Calculated properties

formula, space group, case, theory, remark, result
Zr3Ta2AlC2, No. 156, "Ga-for-Al substitution (Ga_{Al}), 1 of 4 replaced", HSE06, -, energy of substitution -0.13 eV
WFe2Al, No. 123, "(110) surface plane, film 4.0 angstroms in thickness", BLYP, -, magnetic moment 0.72 μ_B/atom
Cs2CaF4, I4/mmm, "(001) surface, 7.4 Å film", HSEsol, -, VBM depth below vacuum 7.34 eV
Ba5Co5O14, No. 164, "La-for-Ba substitution (La_{Ba}) (6-fold site), 1 of 5 replaced", r2SCAN+rVV10, -, energy of substitution -2.04 eV
Ni3Au2In2, R-3m, "(0001) surface, 6.7 Å film", HSEsol, doubtful: it includes the strain energy of another functional's geometry, E_surf 1.26 J m-2
CeAgPb, No. 186, "(10-10) surface plane, film 4.2 angstroms in thickness", PET-OMat-S (machine-learned potential), -, E_surf 0.20 J m-2
Sc4InS2, No. 63, "neutral vacancy on the S sublattice (V_{S}), relative to the pure elements, supercell of 28 atoms", PET-OMat-S (machine-learned potential), -, formation energy E_f 4.44 eV
Ga5AlN6, No. 25, "neutral vacancy on the Ga sublattice (V_{Ga}) (site 2 of 3), 48-atom host supercell", HSEsol, -, theoretical largest energy gap near the Fermi level 1.267 eV; theoretical E_gap (HOMO-LUMO) 0.834 eV; total spin magnetic moment of the cell 3 μ_B; max. atomic spin moment m_s 0.503 μ_B
Sc4Ir2Si, No. 166, -, PBEsol, -, theoretical band gap E_g 0.00 eV
ScNbFeGe2, No. 12, -, MACE-MPA-0 (machine-learned potential), -, elastic-constant Debye temperature T_D 392.3 K
Sc3Ru2Al, No. 123, -, PBEsol, -, "near-Fermi-level density of states (DOS, window half-width ≈ 0.2 eV) 0.503 states/eV per atom"
Fe3PtNi2, No. 123, "(110) surface plane, film 3.6 angstroms in thickness", PBEsol, -, "near-Fermi-level density of states (DOS, window half-width ≈ 0.2 eV) 1.066 states/eV per atom; max. atomic spin moment m_s 2.961 μ_B"
LaAu3, No. 194, -, r2SCAN+SOC, -, average volume per atom 22.6 Å^3/atom
Zr2N2O, I4/mmm, "(101) surface, 11.3 Å film", r2SCAN, -, CBM depth below vacuum 2.67 eV
CaPdAs2, No. 11, -, r2SCAN+SOC, -, "near-Fermi-level density of states (DOS, window half-width ≈ 0.4 eV) 0.330 states/eV per atom"
ordered Mg0.375Cd0.625S, No. 160, -, r2SCAN, -, lattice parameter along the a axis 4.100 Å; unit-cell edge length c 80.31 Å